First-principles data

compound & functional & remark & result \\
\hline
gaseous [MoEt4]2 & PBE0-D3(BJ) & a ground state's spin is unsure & energy of the quintet relative to the singlet 0.2 kJ/mol \\
gaseous Cr(PF3)4 & r2SCAN-D4//PBE0-D3(BJ) & - & energy of the quintet relative to the singlet 37.1 kJ/mol; E(S = 1) − E(S = 0) 42.8 kJ mol⁻¹ \\
gaseous RuCl4 & ωB97M(2)//PBE0-D3(BJ) & a ground state's spin is unsure & energy of the quintet relative to the singlet 38.0 kJ/mol; E(S = 1) − E(S = 0) 37.2 kJ mol⁻¹ \\